Computed values

Calculations on Pb₃CdSe₄ in I4̄2m with MS-PBEl yield a hole conductivity effective mass (directional harmonic mean) of 0.642 m_e. With r2SCAN, we obtain for Ga4Al3InAs6P2 in Cm a hole conductivity effective mass (directional harmonic mean) of 0.218 m_e. With TASK, we obtain for MgBa₂F₆ in I4/mmm (remark: doubtful) a hole conductivity effective mass (directional harmonic mean) of 2.987 m_e. Calculations on In3Ga4P6As in Cm with LAK yield a hole conductivity effective mass (directional harmonic mean) of 0.253 m_e. Calculations on Mo3WTe8 in Imm2 (+0.75% biaxial strain in the (010) plane) with r2SCAN+rVV10 yield a hole conductivity effective mass (directional harmonic mean) of 1.277 m_e, an E_strain of 1.278 meV atom⁻¹ and an avg. in-plane stress (+ = tension) of 1.139 GPa. With PBEsol, we obtain for Ba2ZnF6 in I4/mmm (-3% biaxial strain in the (110) plane, other dimensions held) (remark: doubtful) a hole conductivity effective mass (directional harmonic mean) of 4.057 m_e. With HLE17, we obtain for HfCaN₂ in P4/nmm a hole conductivity effective mass (directional harmonic mean) of 0.726 m_e. Calculations on C₁₂H₁₄N₄O₆Zn in P1̄ (at 1 gigapascals) with SG4 (remark: doubtful) yield a hole conductivity effective mass (directional harmonic mean) of 2.614 m_e. Calculations on MoV₂O₈ in Cmm2 ([100] axis strained uniaxially by +1.5%) with TASK yield a hole conductivity effective mass (directional harmonic mean) of 1.972 m_e. Calculations on Li₂O in Pnma with r2SCAN yield a hole conductivity effective mass (directional harmonic mean) of 1.560 m_e. Calculations on Zn₃Be₂SSe₄ in I4̄m2 with PBEsol yield a hole conductivity effective mass (directional harmonic mean) of 0.339 m_e, a Voigt–Reuss–Hill shear modulus of 36.39 GPa, an isotropic Young's modulus in the Voigt–Reuss–Hill (VRH) scheme of 93.70 GPa, a single-crystal elastic constant C11 of 128.2 GPa and a single-crystal elastic constant C12 of 33.11 GPa. Calculations on IrAsTe in Pca2₁ ([010] axis strained uniaxially by -2.25%) with WC (remark: doubtful) yield a hole conductivity effective mass (directional harmonic mean) of 0.323 m_e.